Calculated properties

Cu(111) on LaGaO3(010) (orthorhombic perovskite structure) was studied in r²SCAN+rVV10, where its vertical distance across the interface equals 1.58 angstrom.
Within r²SCAN+rVV10, a Fd-3m Si(111)/F-43m BAs(110) stack is found to have a shortest distance across the interface of 2.05 angstrom.
a F-43m GaP(110)/I41/amd TiO2(112) stack, coincidence cell 2 was studied in r²SCAN+rVV10, where its separation work equals 0.439 J/m^2, its shortest distance across the interface equals 1.86 angstrom and its interface dipole potential step ΔV equals 0.0474 eV.
InGaP2(110) contacted by Sc3Si5 was studied in r²SCAN, where its γ_int equals 0.0206 J/m^2.
a film of R-3m KYS2(0001) on I4/mmm KAgO(110) was studied in r²SCAN+rVV10 with HSE06 band edges, where its valence band discontinuity ΔEv (positive if higher in the film) equals 0.0829 eV and its conduction band discontinuity ΔEc (positive if higher in the film) equals 0.375 eV.
P63/mmc Mo2GaC(0001) on F-43m SiGe(110) was studied in r²SCAN+rVV10, where its shortest distance across the interface equals 2.49 angstrom and its interface dipole potential step ΔV equals -0.00947 eV.
Fddd RuGa2(001) on F-43m InP(111)A, fit 2 was studied in r²SCAN+rVV10 with HSE06 band edges, where its valence band discontinuity ΔEv (positive if higher in the film) equals 0.996 eV and its conduction band discontinuity ΔEc (positive if higher in the film) equals 0.204 eV.
Within r²SCAN+rVV10, a P4/nmm SnO(001)/I4/mmm Ba2ZrO4(001) stack is found to have a separation work of 0.281 J/m^2, a shortest distance across the interface of 3.62 angstrom and an interface dipole potential step ΔV of 0.410 eV.
InGaP2(001) contacted by TaN was studied in r²SCAN with HSE06 band edges (remark: this method failed a lab check: a barrier's change between two contacts on one III–V crystal; this method failed a lab check: a barrier's change between two nitrides or other such compounds on Si or Ge), where its Schottky barrier to the conduction band equals 0.886 eV and its Schottky barrier to the valence band equals 0.847 eV.
Within r²SCAN+rVV10 with HSE06 band edges, P63/mmc ScAl3C3(10-10) with an Im-3m Nb(100) overlayer (remark: this method failed a lab check: a barrier's change between two metals on one substrate) is found to have a Schottky barrier to the conduction band of 0.216 eV and a Schottky barrier to the valence band of 0.514 eV.
a P63/mmc WS2(0001)/P63/mmc MoSe2(0001) stack was studied in r²SCAN+rVV10, where its separation work equals 0.356 J/m^2, its shortest distance across the interface equals 3.67 angstrom and its interface dipole potential step ΔV equals 0.0383 eV.
Within HSE06 with r²SCAN's spin-orbit shift, the MgCl2/antimonene vdW heterojunction is found to have a computed Eg(bottom layer) of 1.47 eV and a computed Eg(top layer) of 7.44 eV.
a Pmc21 AlInN2(010) [wurtzite (10-10)]/P4/nmm BiOF(001) stack was studied in r²SCAN+rVV10, where its separation work equals 0.827 J/m^2, its shortest distance across the interface equals 2.29 angstrom and its interface dipole potential step ΔV equals 0.798 eV.
Within r²SCAN+rVV10 with HSE06 band edges, P63/mmc TlInS2(0001) with a Fm-3m Co2FeAl(111) overlayer (remark: this method failed a lab check: a barrier's change between two metals on one substrate) is found to have a Schottky barrier to the conduction band of -0.407 eV and a Schottky barrier to the valence band of 1.19 eV.
a F-43m ZnSe(110)/I4/mcm BaTe2(112) stack was studied in r²SCAN+rVV10, where its separation work equals 0.500 J/m^2, its shortest distance across the interface equals 2.68 angstrom and its interface dipole potential step ΔV equals 0.777 eV.
a P4/nmm LaOF(101)/Pnma CaH2(001) stack was studied in r²SCAN+rVV10, where its separation work equals 0.775 J/m^2, its shortest distance across the interface equals 2.24 angstrom and its interface dipole potential step ΔV equals 0.146 eV.
Within r²SCAN with HSE06 band edges, Ru3Rh on amorphous ZrO2 (remark: a learned potential made the glass; doubtful) is found to have a Schottky barrier to the valence band of 3.43 eV.
P63/mmc Hf(0001) on P-6m2 MoP(0001) was studied in r²SCAN+rVV10, where its separation work equals 5.94 J/m^2, its shortest distance across the interface equals 2.64 angstrom and its contact potential difference Φ(film) − Φ(substrate) equals -1.21 eV.
Within r²SCAN+rVV10 with HSE06 band edges, Immm Li2PdO2(011) on P63mc AlN(10-10) is found to have a valence band discontinuity ΔEv (positive if higher in the film) of -1.13 eV and a conduction band discontinuity ΔEc (positive if higher in the film) of -3.53 eV.
Within r²SCAN+rVV10, a Pm-3m SrHg(110)/P63/m LaBr3(10-11) stack (remark: this method failed a lab check: work of separation) is found to have a separation work of 0.466 J/m^2.
a Fm-3m HgF2(111)/R-3c Al2O3(0001) stack was studied in r²SCAN+rVV10, where its separation work equals 1.62 J/m^2, its shortest distance across the interface equals 1.73 angstrom and its interface dipole potential step ΔV equals 0.517 eV.
a film of F-43m ZnTe(111)B on P63mc CdSe(0001)A was studied in r²SCAN+rVV10 with HSE06 band edges, where its valence band discontinuity ΔEv (positive if higher in the film) equals 0.722 eV and its conduction band discontinuity ΔEc (positive if higher in the film) equals 1.30 eV. Experiment gives the interface of ZnTe with CdSe a conduction band offset of 1.35 eV (ZnTe's edge is the higher, film). Experiment gives the interface of ZnTe with CdSe (zincblende) a valence band offset of 0.64 eV (in size, film, type II alignment, x-ray photoelectron spectroscopy).
Immm Na2PtO2(001) with a P6/mmm YGa2(11-20) overlayer was studied in r²SCAN+rVV10 with HSE06 band edges (remark: this method failed a lab check: a barrier's change between two metals on one substrate), where its Schottky barrier to the conduction band equals 2.09 eV and its Schottky barrier to the valence band equals 1.10 eV.
Within r²SCAN+rVV10 with HSE06 band edges, Ga(010) deposited on YF3(010) is found to have a Schottky barrier to the conduction band of 4.04 eV.